DFT results

| Formula | Space group | Method | Remark | Result |
|---|---|---|---|---|
| Cd2CuTl3F9 | C2/m | HSE06 | - | calculated least direct gap 4.24 eV; calculated band gap with spin-orbit coupling 4.11 eV |
| SnInO2F | P4mm | HSE06 | - | calculated least direct gap 3.27 eV; calculated band gap with spin-orbit coupling 2.56 eV; calculated least direct gap with spin-orbit coupling 3.26 eV |
| Cs2YGaBr6 | P21/c | HSE06 | - | calculated least direct gap 3.99 eV; calculated band gap with spin-orbit coupling 3.95 eV |
| MgCaF4 | Cmc21 | HSE06 | - | calculated least direct gap 9.10 eV; calculated band gap with spin-orbit coupling 9.07 eV |
| TlNa2RbI4 | P2/m | HSE06 | - | calculated least direct gap 4.05 eV; calculated band gap with spin-orbit coupling 3.52 eV; calculated least direct gap with spin-orbit coupling 3.66 eV |
| WRbBr6 | C2/c | HSE06 | - | calculated least direct gap 1.01 eV |
| UCsO3F | P21/m | HSE06 | - | calculated least direct gap 4.07 eV; calculated band gap with spin-orbit coupling 3.52 eV; calculated least direct gap with spin-orbit coupling 3.60 eV |
| NdSr2SbO6 | P21/c | HSE06 | 4f levels left out | calculated least direct gap 5.71 eV; calculated band gap with spin-orbit coupling 5.53 eV; calculated least direct gap with spin-orbit coupling 5.71 eV |